formula; symmetry; system; functional; calculated band gap Eg [eV]; observed
rhombohedral GaAlN2; R-3m, rhombohedral; at a pressure of 8 GPa; DD-RSH-CAM; 4.6; -
monoclinic Rh2Co3Ni; C2/m, monoclinic; [001] axis strained uniaxially by +1%; DFT (r2SCAN); 0.0; -
InGaAl2N3P; Pm; -; DFT-PBEsol; 0.0; -
tetragonal AgReO4; I-4, tetragonal; -; DD-r²SCANH; 6.2; -
trigonal SrSbBiO6; P312, trigonal; [11-20] axis strained uniaxially by +3%; mBJ; 3.0; -
Ge5SiN8; F-43m; +1.5% biaxial strain in the (111) plane; HSE12s; 3.2; -
monoclinic Sc2S3; C2/c, monoclinic; -; HISS+SOC; 2.4; Sc2S3 (Fddd): band gap = 2.8 eV
Sc3In3ZrSe8; R-3m; -; HLE16; 0.3; -